Calculations on MoO$_{2}$Cl$_{2}$ adsorbed on diamond(100)-(2×1) with one H on each dimer atom (molecularly adsorbed at 0.99 per nm²) with r2SCAN+rVV10 yield a minimum non-bonding separation of adsorbate Mo from surface H of 3.14 Å, a largest adsorption-induced change in Mo-O bond length of 0.003 Å and a largest adsorption-induced change in Mo-Cl bond length of 0.003 Å.